MgLu₂SiO₆ (R3̄, #148) / r2SCAN+D3(BJ) / heat of formation: -3.44 eV/atom
YAgSe2 (P2/m) / MACE-MPA-0 (machine-learned potential) / heat of formation: -1.23 eV/atom
In₃P₂Bi (I4̄m2, #119) / TM / heat of formation: 0.00 eV/atom
V₄GaGeC₂ (P6̄m2, #187) / DFT (LDA) (remark: doubtful: it includes the strain energy of another functional's geometry) / heat of formation: -0.58 eV/atom
SrMgSb (I4/mmm) / DFT-HSE06 / heat of formation: -0.84 eV/atom
Ga₄NP₂As (Pm, #6) / DFT (LDA) (remark: doubtful: it includes the strain energy of another functional's geometry) / heat of formation: -0.32 eV/atom
MgCu₂S₂Se (I4̄m2, #119) / r2SCAN+D3(BJ) (remark: doubtful: it includes the strain energy of another functional's geometry) / heat of formation: -0.66 eV/atom
RhTeS₂ (C2/m, #12) / PET-OMat-S (machine-learned potential) / heat of formation: -0.28 eV/atom
Hf₂N₂S (Immm, #71) / DFT-PBEsol / heat of formation: -1.85 eV/atom
MgZrF6 (Fm-3m) / PET-MAD-S 1.6+D3(BJ) (machine-learned potential) / heat of formation: -3.99 eV/atom
Cu2ZrP2 (P-3m1) / DFT-r2SCAN / heat of formation: -0.78 eV/atom
CdHg₂ZnTeS₃ (Cm, #8) / MACE-MPA-0 (machine-learned potential) / heat of formation: -0.34 eV/atom
Zn₂TiPbO₆ (R3, #146) / DFT-r2SCAN / heat of formation: -1.90 eV/atom
ReB₃ (R3̄m, #166) / vdW-DF3-opt2 / heat of formation: -0.09 eV/atom
Ge4I5Br3 (Cm) / rVV10 / heat of formation: -0.78 eV/atom
BaZnGa2Si (I-4m2) / DFT-r2SCAN / heat of formation: -0.35 eV/atom
Pb₂NiN₂ (Fmmm, #69) / optB88-vdW (remark: doubtful: it includes the strain energy of another functional's geometry) / heat of formation: 0.41 eV/atom
W₂N (P6₃/mmc, #194) / DFT (LDA) / heat of formation: -0.50 eV/atom; vs experiment: W2N (Fm-3m): formation enthalpy -17.2 kcal/mol, or -0.249 eV/atom (298 K)
KTlSSe (I2₁2₁2₁, #24) / DFT-r2SCAN / heat of formation: -0.77 eV/atom
SrPdTe (F4̄3m, #216) / MS2 (remark: doubtful: it includes the strain energy of another functional's geometry) / heat of formation: -1.01 eV/atom
Ir₂Te (P6₃/mmc, #194) / MACE-MPA-0 (machine-learned potential) (remark: doubtful: it relaxed to a cell whose proportions differ from the given one's by over 8%) / heat of formation: 0.33 eV/atom
Sr₂MgIn₃ (Cm, #8) / DFT-HSE06 / heat of formation: -0.45 eV/atom
LaAlSi2 (P-3m1) / DFT-PBEsol / heat of formation: -0.55 eV/atom
VNiPt₂ (P4/mmm, #123) / optB88-vdW (remark: doubtful: it includes the strain energy of another functional's geometry) / heat of formation: -0.40 eV/atom